First-principles data

formula, system, theory, modulus of the imaginary harmonic frequency of the transition structure [1/cm], TS O-H bond distance (cleaving bond) [Å], TS In-O bond distance (cleaving bond) [Å], "d_TS(O-H), forming bond [Å]", "d_TS(In-O), forming bond [Å]"
gas-phase reaction In(dmap)3 + H2O → In(OH)(dmap)2 + Hdmap, dmap: 1-dimethylamino-2-propoxo, PBE0-D3(BJ), 682, 1.203, 2.374, 1.216, 2.245